First-principles data

formula; system; theory; remark; mean energy of the minority-spin Ta d level in the conduction band (above the valence band edge) [eV]; bottom of the minority-spin Ta d level in the conduction band (above the valence band edge) [eV]; top of the minority-spin Ta d level in the conduction band (above the valence band edge) [eV]; fractional occupation of the conduction-band Ta d level in the minority spin channel [%]; share on Ta of the minority-spin Ta d level in the conduction band [%]
Ta-doped β-Ga₂O₃ (C2/m, 1.67% of Ga sites substituted, 6.3×10²⁰ cm⁻³); charge-neutral periodic doping, site bonded to 6 oxygen atoms, cell fixed to the undoped r2SCAN lattice, no spin-orbit interaction; r2SCAN meta-GGA; not checked against measurements; 5.09; 4.87; 5.39; 0.0; 61